Computed values

Formula; Space group; Case; Functional; Remark; ⁷⁵As nuclear quadrupole coupling constant [MHz]; Voronoi atomic spin population ρ [electrons]
zinc blende gallium monoarsenide; #216; defect pair of a tin-on-gallium substitution and hydrogen in an interstitial position (Sn_Ga–H_i), charge +1, spin 1/2, about C3v symmetry, nucleus: As with 3 Ga at 2.47 Å and 1 Sn at 2.60 Å, 2.6 Å from the atom with the most spin, mean of 3 alike; PBEsol on HSE06 geometries; this charge is never the stable one; 52.3; 0.068